DFT results

With DD-PBE0, we obtain for a substitutional Br impurity at the O site (BrO) (3-fold site) in M-type yttrium orthotantalate (1 in 16) (remark: doubtful: differences from other cells or methods may come from unequal k-meshes, smearings or other settings) a max. atomic spin moment ms of 0.295 μB.
Calculations on CuSeO₄ (cupric selenate) (C2/c) with DFT-PBEsol yield a max. atomic spin moment ms of 0.613 μB. Experiment gives CuSeO4 (Pnma) an ordered moment of 0.9 μB (for Cu, 7.2 K).
With rMS-RPBEl, we obtain for a neutral F monovacancy (VF) (site 3 of 5) in AgBaF₅ (P1̄) (28-atom cell) (remark: doubtful: a label or description may not fit the structure that was computed) a max. atomic spin moment ms of 0.552 μB.
With DFT-HSE06, we obtain for a (100)-oriented surface of LaVO₃ (lanthanum vanadium trioxide) (Pnma) (8.2 Å film) (remark: not the ground state) a max. atomic spin moment ms of 1.606 μB.
With r2SCAN+rVV10, we obtain for a neutral Cd-on-Te antisite defect (CdTe) in Cd₃S₂Te (P3m1) (24-atom cell) a max. atomic spin moment ms of 0.000 μB.
With SOGGA, we obtain for La2NiPtO6 (C2/m) (remark: not the ground state) a max. atomic spin moment ms of 1.432 μB.
With DFT-HSE06, we obtain for the (100) CrFrK₂O₄ surface (I4̄2m) (9.6 Å film) a max. atomic spin moment ms of 0.853 μB.
With DFT (LDA), we obtain for a neutral Ga-on-As antisite defect (GaAs) in AlAs₂Ga₃P₂ (Cmm2) (32-atom cell) a max. atomic spin moment ms of 0.009 μB.